First-principles data

At the r2SCAN+rVV10 level, L12 ThRh3(100) on a cubic SrO(100) substrate (remark: this method failed a lab check: work of separation) shows a work per unit area to separate the interface into two free surfaces of 1.47 J/m². According to r2SCAN+rVV10, marcasite-type CuSe2(010) on a cubic BaSe(100) substrate (remark: this method failed a lab check: work of separation) has a work per unit area to separate the interface into two free surfaces of 0.39 J/m². At the r2SCAN+rVV10 level, P63/mmc Nb4AlC3(0001) on R3m MoS2(0001) (remark: this method failed a lab check: work of separation) shows a work per unit area to separate the interface into two free surfaces of 1.99 J/m². According to r2SCAN+rVV10, α-W(110) on an orthorhombic ScAlN2(110) [wurtzite (10-10)] substrate (remark: this method failed a lab check: work of separation) has a work per unit area to separate the interface into two free surfaces of 2.59 J/m². At the r2SCAN+rVV10 level, Cu(111) in contact with BaSO4(001) (remark: this method failed a lab check: a work of adhesion's change between two substrates) shows a reversible work per unit area to separate the interface into two free surfaces of 0.44 J/m², an effective work of adhesion min(W_sep, 2γ_metal) of 0.44 J/m² and a contact angle (CA) of 140 deg. At the r2SCAN+rVV10 level, AlB2-type YSi2(10-10) on a cubic RuS2(100) substrate (remark: this method failed a lab check: work of separation) shows a work per unit area to separate the interface into two free surfaces of 2.34 J/m². At the r2SCAN+rVV10 level, P-6m2 TaN(11-20) on Pbcm CaNb2O4(010) (remark: this method failed a lab check: work of separation) shows a work per unit area to separate the interface into two free surfaces of 1.41 J/m². According to r2SCAN+rVV10, ferroelectric orthorhombic ZrO2(100) on a X1-La2SiO5(100) substrate has a work per unit area to separate the interface into two free surfaces of 1.51 J/m², a shortest nearest-neighbour distance across the interface of 2.05 Å and an interfacial dipole shift of 1.58 eV.